Simulation summary

substrate-free HfO2 film 2 cation layers thick, cut parallel to the (101) plane of the tetragonal P42/nmc crystal, Miller indices referred to a 3.6 × 3.6 × 5.2 Å cell, 4 H2O adsorbed per 45 Å² surface cell on each side; LDA on r2SCAN+rVV10 geometries (remark: not checked against measurements; it may have no barrier to the lower form; sensitive to the arrangement of H; only metastable); magnitude of the vacuum-level offset between the two faces: 0.00 eV